First-principles data

Q: What does rev-vdW-DF2 give for Al2B4N5P (space group R3, No. 146)?
A: The calculated E_gap is 1.53 eV.

Task: estimate the WC+SOC result for B1 zinc selenide.
Answer: near-Fermi-level density of states (DOS, window half-width ≈ 0.4 eV) 0.372 states/eV per atom

Q: What does LDA give for In-site Ni in WZ indium phosphide (site fraction 1/18) (remark: doubtful: it includes the strain energy of another functional's geometry)?
A: The ΔE_sub is 1.46 eV.

Task: estimate the LDA result for Sr4Ni4Sn2Si5Ge (space group Cm, No. 8) (remark: doubtful: it includes the strain energy of another functional's geometry).
Answer: energy of mixing ΔE_mix (reference states: Sr2Ni2SnSi3 and Sr2Ni2SnGe3, both in space group Cm) -3.909 meV atom⁻¹